Calculations on LiOsCl<sub>6</sub> [No. 166] (at 1 GPa) with GGA-PBEsol (remark: doubtful: the cells may be in different spin or electronic states, so their differences needn't come from the stated change) yield a net magnetization of 0.37 Bohr magnetons per atom.
With GGA-PBEsol, we obtain for Mn<sub>2</sub>FeSn<sub>3</sub> [No. 65] a lattice parameter a of 5.290 angstrom, a b of 9.072 angstrom, a cell length c of 4.395 angstrom, a volumetric mass density of 8.217 g/cm³ and an average nearest-neighbor distance of 2.640 angstrom.
With PBEsol+SOC, we obtain for RbCuMnTe2 [I-4m2] a maximum local spin moment of 4.119 μ_B and a magnitude of the largest atomic orbital magnetic moment of 0.034 μ_B.
With LDA, we obtain for Au<sub>5</sub>Zn [No. 189] an enthalpy of formation of -0.08 eV atom⁻¹.
Calculations on Nb2MnRu3 [P4/mmm] with r²SCAN (remark: not the ground state) yield a N(E) within ~0.2 eV of E<sub>F</sub> of 0.449 states/eV per atom, a spin polarization near E<sub>F</sub> of 8.45 % and a maximum local spin moment of 3.953 μ_B.
With PET-OMat-S (machine-learned potential), we obtain for Ta<sub>2</sub>W<sub>3</sub>Mo<sub>2</sub> [No. 166] a C44 of 112.4 GPa, a Poisson's ratio from the Hill-averaged bulk and shear moduli of 0.321, an isotropic aggregate V<sub>P</sub> of 4.963 km s⁻¹, a transverse acoustic velocity v<sub>T</sub> in polycrystalline form of 2.549 km s⁻¹ and a θ<sub>D</sub>^el of 333.6 K.
Calculations on HfMo<sub>7</sub> [No. 123] with SCAN yield a N(E) within ~0.2 eV of E<sub>F</sub> of 0.499 states/eV per atom.
With HSE12s, we obtain for Cd<sub>6</sub>TiO<sub>8</sub> [No. 225] (at 2 GPa) a calculated energy band gap of 1.98 eV.
Calculations on cesium indium bismuth iodide (Cs₂InBiI₆) [No. 146] (+1.5% shear strain between [1-100] and [0001]) with SevenNet-0 (machine-learned potential) (remark: doubtful: it relaxed to a cell whose proportions differ from the given one's by over 8%) yield a strain energy of 0.318 meV atom⁻¹ and a shearing stress (τ) of 0.040 GPa.
With LDA, we obtain for InPS2Se2 [P1] (remark: doubtful) a directionally averaged hole effective mass (harmonic mean) of 0.711 m_0.
With r²SCAN, we obtain for BeAg₂SiS₄ [No. 5] (I-4 order) an average volume per atom of 19.1 Å³ per atom.
Calculations on Ca<sub>2</sub>HfTiO<sub>6</sub> [No. 87] with SevenNet-0 (machine-learned potential) yield a lowest ω<sub>opt</sub>(Γ) (< 0 if imaginary) of -136.7 cm-1.
Calculations on Sr4CdS5 [I4/mmm] with DD-PBE0 yield a calculated lowest direct bandgap of 2.890 eV.
Calculations on RhTeBr [P3m1] with vdW-DF (remark: doubtful) yield a directionally averaged hole effective mass (harmonic mean) of 1.486 m_0.
Calculations on PtPdIn<sub>4</sub> [No. 123] with PET-OMat-S (machine-learned potential) (remark: without LO-TO splitting) yield a highest-frequency Γ mode without LO–TO splitting of 155 cm-1.
With r²SCAN+D3(BJ), we obtain for C<sub>2</sub>N<sub>2</sub>O<sub>6</sub>S<sub>2</sub> [No. 15] (at 4.5 GPa) (remark: doubtful) a directionally averaged hole effective mass (harmonic mean) of 5.197 m_0.
Calculations on Mg<sub>3</sub>Pd<sub>4</sub>Ga<sub>2</sub> [No. 164] (+2.4% biaxial strain in the (0001) plane, other dimensions held) with r²SCAN yield an average nearest-neighbor distance of 2.672 angstrom, a shortest Mg–neighbor distance in the first coordination shell of 2.665 angstrom and a d<sub>max</sub> from Mg to its first coordination shell of 3.342 angstrom.
Calculations on Ta<sub>8</sub>Ru<sub>3</sub>Cd [No. 123] with LDA yield a calculated energy band gap of 0.00 eV.
With r²SCAN+rVV10, we obtain for Re3Se2Te4 [P-6m2] an enthalpy of formation of 0.10 eV atom⁻¹.
In experiments on CdSe (α, P63mc), the band gap is 1.74 eV (298 K). With HSE, we obtain for CdSe [No. 225] (remark: doubtful) a calculated energy band gap of 0.38 eV.
Calculations on ZrTi<sub>2</sub>PtSi<sub>4</sub> [No. 6] (+1.6% biaxial strain in the (001) plane, other dimensions held) with optPBE-vdW yield a N(E) within ~0.2 eV of E<sub>F</sub> of 0.541 states/eV per atom.
Calculations on NbGaO2 [R-3m] with SG4 yield an average volume per atom of 12.3 Å³ per atom.
With PET-OMat-S (machine-learned potential), we obtain for Co5Pd3 [R3m] (at 2.5 GPa) an average volume per atom of 12.6 Å³ per atom.
With r²SCAN+rVV10, we obtain for YCr<sub>2</sub>AlO<sub>6</sub> [No. 146] (remark: doubtful) a directionally averaged hole effective mass (harmonic mean) of 5.442 m_0.
Calculations on W<sub>2</sub>ZrPd<sub>4</sub>Ge<sub>2</sub>Si<sub>2</sub> [No. 71] with PET-OMat-S (machine-learned potential) yield an enthalpy of formation of -0.36 eV atom⁻¹.
With r²SCAN, we obtain for Sc<sub>6</sub>SnGeTe<sub>4</sub> [No. 12] an average volume per atom of 24.9 Å³ per atom.
Calculations on BaBi<sub>2</sub> [No. 227] with BLYP yield a N(E) within ~0.2 eV of E<sub>F</sub> of 0.664 states/eV per atom.
Calculations on C14H10N4O4 [P-1] (at 1 GPa) with rVV10 yield a calculated lowest direct bandgap of 2.429 eV.
With r²SCAN+rVV10, we obtain for Mo<sub>3</sub>S<sub>2</sub>Te<sub>4</sub> [No. 156] a volumetric mass density of 6.939 g/cm³, an average nearest-neighbor distance of 2.596 angstrom, a lattice parameter a of 3.411 angstrom, a cell length c of 20.48 angstrom and a Mo-site bond length averaged over the 6 nearest neighbours of 2.636 angstrom.
With MS1, we obtain for MgHfCo<sub>2</sub> [No. 225] a N(E) within ~0.2 eV of E<sub>F</sub> of 0.200 states/eV per atom and a ⟨v<sub>F</sub>⟩ of 3.001 10⁵ m/s.
With PET-OMat-S (machine-learned potential), we obtain for WFe<sub>2</sub>Ni [No. 123] (+0.8% biaxial strain in the (001) plane) an average volume per atom of 11.8 Å³ per atom.
With SCAN0, we obtain for KGaS<sub>2</sub> [No. 122] a calculated lowest direct bandgap of 4.708 eV.